First-principles data

[DFT-PBE] Zn7InS8 (space group P3m1), middle pair (remark: doubtful: it includes the strain energy of another functional's geometry): interaction energy of the pair (negative for attraction) = -0.177 eV
[DFT-PBEsol] CsKS₃ (space group Cmc2₁, No. 36): formation energy = -0.85 eV/atom
[DFT (LDA)] Li₂FeNiO₄ (space group I4̄m2, No. 119): lattice constant a = 3.923 Å, lattice constant c = 8.023 Å, density = 5.175 g/cm³, mean distance to the nearest neighbour = 1.892 Å, shortest distance between two atoms = 1.849 Å
[MACE-MPA-0 (machine-learned potential)] HfZr₂TiO₈ (space group P4̄2m, No. 111), neutral Ti-on-Zr antisite defect, 24-atom cell, from the pure elements: formation energy = 1.73 eV
[DFT-PBEsol] In₄Ga₃P₆As (space group Cm, No. 8), neutral In monovacancy (site 2 of 4), 28-atom cell, from the pure elements: formation energy = 4.02 eV
[DFT-PBEsol] Hf₄CN (space group Cmmm, No. 65): density of states within about 0.2 eV of the Fermi level = 0.480 states/eV per atom, shear modulus (Hill average) = 106.4 GPa, Young's modulus (Hill average) = 271.3 GPa
[DFT-PBEsol] SiGe (space group P3m1, No. 156), Al at the Si position (site 3 of 8), 1 in 24 (remark: doubtful): net spin moment of the cell = 0.259 μB, largest spin moment on one atom = 0.012 μB
[DFT-PBE] SnSi₅C₆ (space group P3m1, No. 156): lattice constant a = 3.182 Å, lattice constant c = 15.69 Å
[revPBE] ScInAlN₃ (space group P3m1, No. 156), (112̄0) slab, 4.7 Å film: work function = 4.00 eV
[DFT (LDA)] Mg₂Si, (111) film, about 15 Å thick, with Ca for the outermost Mg: computed band gap = 0.51 eV
[rVV10] CdGeSe₃ (space group R3m, No. 160): lattice constant a = 3.990 Å, lattice constant c = 25.82 Å, density = 5.905 g/cm³, mean distance to the nearest neighbour = 2.743 Å, mean spacing of the layers = 8.607 Å
[vdW-DF2] L10 NiFe (space group P4/mmm), (110) surface, 7.1 Å film: magnetic moment = 1.72 μB/atom
[SCAN] SnGeSe₄, sheet: electron affinity = 5.54 eV
[MACE-MPA-0 (machine-learned potential)] InTe-II: shear modulus (Hill average) = 14.99 GPa, Young's modulus (Hill average) = 39.46 GPa, elastic constant C11 = 66.46 GPa, elastic constant C12 = 20.54 GPa, elastic constant C44 = 11.19 GPa, Poisson's ratio (Hill average) = 0.317
[SevenNet-0 (machine-learned potential)] Li2TaNbO6 (space group I4mm): formation energy = -2.56 eV/atom
[DFT-PBE] Li2InFeO4 (space group F222), Co substituting for Fe, 1 in 4 (remark: doubtful): lattice constant c = 9.277 Å, mean distance from the doped site to its 6 nearest neighbours = 2.032 Å, change in volume per atom = -0.154 %
[DFT-PBE] AlCu (space group P4/mmm), neutral H interstitial, 32-atom cell: density of states within about 0.4 eV of the Fermi level = 0.312 states/eV per atom
[DFT-r2SCAN] wurtzite GaN (space group P63mc), (10-10) surface, 5.5 Å film: ionization potential = 5.95 eV [lab value: GaN (P63mc): ionisation energy = 7.5 eV (p-type; sum of electron affinity and band gap)]
[DFT-PBEsol] δ′-NbN (space group P6₃/mmc, No. 194), (101̄0) slab, 10.2 Å film: surface energy = 2.59 J/m2
[PBE+U] MnPtSeS₃, sheet (remark: doubtful: it includes the strain energy of another functional's geometry): energy of mixing from MnPtS4 and MnPtSe4 as such sheets = 4.774 meV/atom
[DFT (LDA)] α-GeSe (space group Pnma), sheet, 1 layer: formation energy = -0.10 eV/atom
[PW91] PbSe (space group Cmcm), sheet, 2 layers: electron affinity = 3.41 eV [lab value: PbSe (Fm-3m): electron affinity = 4.2 eV]
[DFT-PBEsol] W₃GeSi₅ (space group Fmm2, No. 42), (100) slab, 6.8 Å film: density of states within about 0.2 eV of the Fermi level = 0.705 states/eV per atom
[DFT-r2SCAN] Cu₂GaAlO₄ (space group P3̄m1, No. 164), (101̄0) slab, 5.0 Å film (remark: doubtful: it includes the strain energy of another functional's geometry): surface energy = 0.97 J/m2
[DFT-PBE] HgMgZn₂S₂Se₂ (space group P1, No. 1): density = 4.957 g/cm³, mean distance to the nearest neighbour = 2.436 Å, lattice constant a = 7.079 Å, lattice constant b = 8.183 Å, lattice constant c = 8.185 Å, mean distance from Zn to its 4 nearest neighbours = 2.439 Å
[DFT-r2SCAN] LuBa₂Cu₃O₆ (space group P4/mmm, No. 123), (101) slab, 3.6 Å film: mean distance to the nearest neighbour = 1.995 Å, distance between the film's outermost nuclei = 2.397 Å, shortest distance between two atoms = 1.744 Å
[DFT-PBEsol] polar orthorhombic ZrO₂, (100) slab, 8.0 Å film (remark: doubtful: it includes the strain energy of another functional's geometry): surface energy = 1.38 J/m2 [lab value: ZrO2 (monoclinic, P21/c): mean surface energy = 3.4 J/m² (surface enthalpy, anhydrous surface, averaged over facets, calorimetry on nanoparticles)]
[DFT-PBEsol] thortveitite (Sc₂Si₂O₇) (space group C2/m, No. 12): mean electronic relative permittivity = 3.596, long-wavelength refractive index (mean over directions) = 1.896 [lab value: refractive index = 1.793 (thortveitite, single crystal, at 589 nm, middle principal value)]
[DFT-PBEsol] CoNiGeSi (space group P2₁/m, No. 11), (001) slab, 17.5 Å film: density of states within about 0.2 eV of the Fermi level = 0.442 states/eV per atom
[DFT-PBEsol] Sn₂GeSeTe₂ (space group P3m1, No. 156), (112̄0) slab, 4.3 Å film: surface energy = 0.27 J/m2
[DFT-r2SCAN] AlNbO4 (space group Pbcn), (010) surface, 5.6 Å film: electron affinity = 3.41 eV
[rev-vdW-DF2] SnGeS₂ (space group Pmc2₁, No. 26): hole mass (harmonic mean over directions) = 0.781 m_e